Simulation summary

compound & space group & theory & result & measured \\
\hline
dolomite-type MgSnB$_{2}$O$_{6}$ & - & r²SCAN+rVV10 & volumetric mass density 4.56 g/cm3; formation energy with respect to competing phases -30 meV per atom; cohesive energy per atom 6.07 eV/atom & - \\
SnTe$_{3}$ & P2$_{1}$/m, monoclinic & r²SCAN+rVV10 & volumetric mass density 6.21 g/cm3; formation energy with respect to competing phases 68 meV per atom; cohesive energy per atom 2.82 eV/atom; DOS at E$_{F}$ 0.12 per eV per atom & - \\
Mg$_{2}$Li$_{7}$ & P$\bar{3}$m1, trigonal & DFT-r2SCAN & volumetric mass density 0.87 g/cm3; formation energy with respect to competing phases 4 meV per atom; cohesive energy per atom 1.63 eV/atom; DOS at E$_{F}$ 0.49 per eV per atom & - \\
HfTeS & P3m1, trigonal & DFT (LDA) & volumetric mass density 7.70 g/cm3; formation energy with respect to competing phases 26 meV per atom; DOS at E$_{F}$ 0.29 per eV per atom & - \\
manganese metal (Mn) & Im$\bar{3}$m, cubic & r²SCAN+rVV10 & volumetric mass density 6.19 g/cm3; formation energy with respect to competing phases 0 meV per atom; cohesive energy per atom 3.46 eV/atom; DOS at E$_{F}$ 0.70 per eV per atom & density 6.28 g/cm³ (δ); Mn (I-43m): cohesive energy 282 kJ/mol, or 2.92 eV per atom \\
Zn$_{4}$MgTe$_{5}$ & P3m1, trigonal & DFT-r2SCAN & volumetric mass density 5.19 g/cm3; formation energy with respect to competing phases 17 meV per atom; cohesive energy per atom 2.54 eV/atom & - \\
ZnCdSb$_{2}$ & P2$_{1}$2$_{1}$2$_{1}$, orthorhombic & DFT-r2SCAN & volumetric mass density 6.50 g/cm3; formation energy with respect to competing phases 22 meV per atom; cohesive energy per atom 1.98 eV/atom & - \\
HoBiO3 & R3c & DFT-r2SCAN & volumetric mass density 8.95 g/cm3; formation energy with respect to competing phases 61 meV per atom & - \\
ilmenite-type cadmium titanium oxide & - & DFT-r2SCAN & volumetric mass density 5.85 g/cm3; formation energy with respect to competing phases -27 meV per atom; cohesive energy per atom 5.40 eV/atom & density 5.8 g/cm³ (ilmenite) \\
WZr$_{4}$N$_{4}$ & I4/m, tetragonal & DFT-r2SCAN & volumetric mass density 8.82 g/cm3; formation energy with respect to competing phases 206 meV per atom; cohesive energy per atom 7.07 eV/atom; DOS at E$_{F}$ 0.18 per eV per atom & - \\
LuCs$_{3}$I$_{6}$ & C2, monoclinic & r²SCAN+rVV10 & volumetric mass density 3.90 g/cm3; formation energy with respect to competing phases 99 meV per atom; cohesive energy per atom 3.18 eV/atom & LuCs3I6 (phase not stated): density 4.8 g/cm³ (Ce-doped) \\
CoY$_{4}$Ge$_{8}$ & Pmm2, orthorhombic & DFT-r2SCAN & volumetric mass density 6.28 g/cm3; formation energy with respect to competing phases 33 meV per atom; cohesive energy per atom 4.67 eV/atom; DOS at E$_{F}$ 0.37 per eV per atom & - \\
Nb$_{2}$Ca$_{4}$O$_{9}$ & P$\bar{3}$c1, trigonal & DFT-r2SCAN & volumetric mass density 4.04 g/cm3; formation energy with respect to competing phases 11 meV per atom; cohesive energy per atom 6.35 eV/atom & - \\
tetragonal barium titanium oxide & P4mm, tetragonal & r²SCAN+rVV10 & volumetric mass density 6.05 g/cm3; formation energy with respect to competing phases -47 meV per atom; cohesive energy per atom 6.63 eV/atom & density 6 g/cm³ (300 K) \\
Cu$_{2}$AgPS$_{4}$ & I$\bar{4}$2m, tetragonal & DFT-r2SCAN & volumetric mass density 4.44 g/cm3; formation energy with respect to competing phases 0 meV per atom; cohesive energy per atom 3.57 eV/atom & - \\
kesterite ZnAg$_{2}$GeS$_{4}$ & - & DFT-r2SCAN & volumetric mass density 4.66 g/cm3; formation energy with respect to competing phases -19 meV per atom; cohesive energy per atom 3.33 eV/atom & ZnAg2GeS4 (tetragonal): density 4.6799 g/cm³ (calculated from X-ray cell) \\
Zr$_{6}$N & P$\bar{3}$1m, trigonal & DFT-r2SCAN & volumetric mass density 6.43 g/cm3; formation energy with respect to competing phases 19 meV per atom; cohesive energy per atom 6.13 eV/atom; DOS at E$_{F}$ 0.84 per eV per atom & - \\
Au$_{2}$BaSiSe$_{4}$ & I222, orthorhombic & r²SCAN+rVV10 & volumetric mass density 6.74 g/cm3; formation energy with respect to competing phases 26 meV per atom; cohesive energy per atom 4.03 eV/atom & - \\
Zn2SiO4 & R-3 & DFT-r2SCAN & volumetric mass density 4.26 g/cm3; formation energy with respect to competing phases -33 meV per atom; cohesive energy per atom 4.97 eV/atom & density 4 g/cm³ (willemite) \\
Ta$_{3}$B$_{2}$ & P4/mbm, tetragonal & DFT-r2SCAN & volumetric mass density 14.92 g/cm3; formation energy with respect to competing phases -33 meV per atom; cohesive energy per atom 7.95 eV/atom; DOS at E$_{F}$ 0.24 per eV per atom & density 14.92 g/cm³ (tetragonal, theoretical density) \\
hafnium diarsenide (HfAs$_{2}$) & Pnma, orthorhombic & vdW-DF-cx & volumetric mass density 9.87 g/cm3; formation energy with respect to competing phases -41 meV per atom; DOS at E$_{F}$ 0.10 per eV per atom & - \\
In2Si2O7 & C2/m & r²SCAN+rVV10 & volumetric mass density 5.05 g/cm3; formation energy with respect to competing phases -27 meV per atom; cohesive energy per atom 5.73 eV/atom & density 5112 kg/m³ \\
NiLaP & P6$_{3}$/mmc, hexagonal & DFT-r2SCAN & volumetric mass density 6.60 g/cm3; formation energy with respect to competing phases 11 meV per atom; cohesive energy per atom 5.25 eV/atom; DOS at E$_{F}$ 0.51 per eV per atom & - \\
BiSc3Te2 & P-3m1 & r²SCAN+rVV10 & volumetric mass density 6.45 g/cm3; formation energy with respect to competing phases 54 meV per atom; cohesive energy per atom 4.52 eV/atom; DOS at E$_{F}$ 0.60 per eV per atom & - \\